Calculated properties

* TiAg2S3 in Cmc2_1: GGA-PBEsol enthalpy of formation -0.65 eV atom⁻¹